{"compound": "Ag2HgSnS2Te2", "space_group": "Fmm2", "method": "HSE06", "formation energy from the elements [eV atom⁻¹]": -0.25}
{"compound": "TaRuC", "space_group": "P-62m", "method": "MS0", "formation energy from the elements [eV atom⁻¹]": 0.17}
{"compound": "In3Ga3P4As2", "space_group": "P3m1", "method": "HSE06", "remark": "doubtful: it includes the strain energy of another functional's geometry", "formation energy from the elements [eV atom⁻¹]": -0.37}
{"compound": "Li2BaSe2", "space_group": "P-3m1", "method": "r2SCAN+rVV10", "formation energy from the elements [eV atom⁻¹]": -1.79}
{"compound": "Bi3SbTe4Br4", "space_group": "Cm", "method": "rVV10", "formation energy from the elements [eV atom⁻¹]": -0.56}
{"compound": "Sn2Pt2S6TeSe", "space_group": "Cm", "method": "HSE06+D3(BJ)", "formation energy from the elements [eV atom⁻¹]": -0.53}
{"compound": "MgZn6S7", "space_group": "R3m", "method": "r2SCAN", "formation energy from the elements [eV atom⁻¹]": -1.09}
{"compound": "Cs2HgPbCl6", "space_group": "Fm-3m", "method": "vdW-DF3-opt1", "formation energy from the elements [eV atom⁻¹]": -1.54}
{"compound": "YNbO4", "space_group": "Cmmm", "method": "SCAN+rVV10", "formation energy from the elements [eV atom⁻¹]": -3.41}
{"compound": "In2Ga2AsSb3", "space_group": "Pmm2", "method": "PET-OMAD-S (machine-learned potential)", "formation energy from the elements [eV atom⁻¹]": -0.11}
{"compound": "InGa3N2As2", "space_group": "R3m", "method": "r2SCAN+SOC", "formation energy from the elements [eV atom⁻¹]": -0.02}
{"compound": "Ti2Sn3S10", "space_group": "P-3m1", "method": "rVV10", "formation energy from the elements [eV atom⁻¹]": -0.84}